| Crystal | System | Theory | Remark | Result |
|---|---|---|---|---|
| reaction Ru(cyclo[CH2CHCHCHCHCH])* → Ru* + cyclo[CH2CHCHCHCHCH]* on Ru(0001) precovered with 9.8 O per nm² | 1.02 nm² cell | RPBE//rev-vdW-DF2 | the barrier may be too high, as the path starts above the reactants' lowest state; the layer rearranges into a higher form than its reference, and a lower one may exist; DFT didn't follow the whole path | activation energy (Ea) relative to the adsorbed reactant state 3.67 eV |
| the reaction Mo((CH3)3CN)2(N(CH3)2)2* → Mo((CH3)3CN)(N(CH3)2)2* + (CH3)3CN* on Mo(110) precovered with 4.6 O per nm² | 1.75 nm² cell | r2SCAN+rVV10//rev-vdW-DF2 | the same calculation in rev-vdW-DF2 missed its lab check on clean surfaces' barriers | activation energy (Ea) relative to the adsorbed reactant state 0.46 eV; transition-state level on the energy profile, with the gas-phase reactant as zero -4.25 eV; difference in gas-referenced transition-state energy between the covered and clean surfaces (covered − clean) 0.56 eV |
| dissociation of adsorbed CCCC into 2 adsorbed C2 on the Si-terminated tetragonal MoSi2(112) surface | - | RPBE//rev-vdW-DF2 | the saddle has no imaginary mode on a rigid slab; the surface itself rearranges; the barrier may be too low, as DFT didn't follow the whole path | activation energy (Ea) relative to the adsorbed reactant state 1.84 eV |
| reaction Al(Me-amd)* → Al* + Me-amd* on Ni(111) | Me-amd: N,N'-dimethylacetamidinate | rev-vdW-DF2 | this method missed its lab check; DFT didn't follow the whole path | activation energy (Ea) relative to the adsorbed reactant state 1.00 eV |
| reaction of adsorbed MoO2(NH) to form adsorbed MoO(OH)N at the molybdenum/nitrogen-terminated (001) face of beta-phase Mo2N | - | RPBE//rev-vdW-DF2 | - | activation energy (Ea) relative to the adsorbed reactant state 1.80 eV |
| the reaction COOH* → CO* + OH* on Al/Rh-terminated RhAl(110) | - | r2SCAN+rVV10//rev-vdW-DF2 | the same calculation in rev-vdW-DF2 missed its lab check; the saddle is mainly another motion than the bond's breaking | activation energy (Ea) relative to the adsorbed reactant state 0.68 eV |
| loss of one H atom from adsorbed Nb(CH3)2 to the surface, forming Nb(CH2)(CH3)* and H*, on Si-terminated NbSi2(10-12) | - | RPBE//rev-vdW-DF2 | a bond is so stretched that an adsorbate may be little more than its pieces | activation energy (Ea) relative to the adsorbed reactant state 0.93 eV |
| reaction cyclo[CH(SiH)CHCHCHCH]* → (Cp)* + SiH* on Ni/Si-terminated NiSi(010) (axes b < a < c) | - | RPBE//rev-vdW-DF2 | - | activation energy (Ea) relative to the adsorbed reactant state 0.61 eV |
| dissociation of adsorbed HCO into adsorbed CO and H on Rh(111) | - | r2SCAN+rVV10//rev-vdW-DF2 | the same calculation in rev-vdW-DF2 missed its lab check; the slab's lower magnetic state isn't used | activation energy (Ea) relative to the adsorbed reactant state 0.31 eV |
| cyclo[CCCH2CH2CCCH2CH]* → cyclo[CCCH2CHCCCHCH2]* + H* on Ir(211) | - | r2SCAN+rVV10//rev-vdW-DF2 | the same calculation in rev-vdW-DF2 missed its lab check | activation energy (Ea) relative to the adsorbed reactant state 0.77 eV |
| the reaction SiCl2I2* → SiCl2I* + I* on Si-terminated C54-TiSi2(111) | - | r2SCAN+rVV10//rev-vdW-DF2 | the same calculation in rev-vdW-DF2 missed its lab check | activation energy (Ea) relative to the adsorbed reactant state 0.29 eV; transition-state level on the energy profile, with the gas-phase reactant as zero -0.29 eV |
| SiH3Cl_ad → SiH3_ad + Cl_ad on δ-Ni2Si (100) (Ni-terminated, axes b < a < c) | - | optB88-vdW//rev-vdW-DF2 | the same calculation in rev-vdW-DF2 missed its lab check; the barrier may be too low, as DFT didn't follow the whole path; it probably has a faster way to split | activation energy (Ea) relative to the adsorbed reactant state 0.64 eV; transition-state level on the energy profile, with the gas-phase reactant as zero -1.06 eV |
| PF2* → PF* + F* on Al/Co-terminated CoAl(110) | - | rev-vdW-DF2 | this method missed its lab check | activation energy (Ea) relative to the adsorbed reactant state 0.23 eV |
| the reaction SiH2Cl* → SiHCl* + H* on Co/Si-terminated CoSi(100) | - | RPBE//rev-vdW-DF2 | the top lies below the separated reactants or products | activation energy (Ea) relative to the adsorbed reactant state 0.16 eV |
| the reaction N2* → 2 N* on Al-terminated Al3Ta(110) | - | r2SCAN+rVV10//rev-vdW-DF2 | the same calculation in rev-vdW-DF2 missed its lab check | activation energy (Ea) relative to the adsorbed reactant state 0.19 eV; transition-state level on the energy profile, with the gas-phase reactant as zero 0.17 eV |
| reaction SiH3CH3* → SiH2CH3* + H* on Si-terminated ZrSi2(021) (axes c < a < b) | - | optB88-vdW//rev-vdW-DF2 | the same calculation in rev-vdW-DF2 missed its lab check; DFT didn't follow the whole path | activation energy (Ea) relative to the adsorbed reactant state 0.27 eV; transition-state level on the energy profile, with the gas-phase reactant as zero -0.23 eV |
| reaction CoCp(CO)* → Co(Cp)* + CO* on Co/Si-terminated CoSi2(110) | - | RPBE//rev-vdW-DF2 | - | activation energy (Ea) relative to the adsorbed reactant state 0.61 eV |
| reaction AlH2(EtCp)* → AlH2* + (EtCp)* on Al/Ir-terminated IrAl(110) | - | RPBE//rev-vdW-DF2 | a bond is so stretched that an adsorbate may be little more than its pieces; a pose with a barely broken bond is lower; the path may rise further; only an estimate, as no saddle converged | activation energy (Ea) relative to the adsorbed reactant state 0.04 eV |
| reaction AlH(N(CH3)2)2* → Al(N(CH3)2)2* + H* on Al-terminated Al3Ti(110) | - | rev-vdW-DF2 | this method missed its lab check | activation energy (Ea) relative to the adsorbed reactant state 0.46 eV; transition-state level on the energy profile, with the gas-phase reactant as zero -2.35 eV |
| dissociation of adsorbed CHCHCCHO into adsorbed CHCHCCO and H on Cu(111) | - | rev-vdW-DF2 | this method missed its lab check | activation energy (Ea) relative to the adsorbed reactant state 0.98 eV |